{"formula": "gamma-cadmium hydroxide", "xc": "evGW0 from PBE", "least direct gap by evGW0 [eV]": 4.27}
{"formula": "NaSrBrCl2", "sg": "P6_3mc, #186", "xc": "evGW0 from r2SCAN", "least direct gap by evGW0 [eV]": 7.98}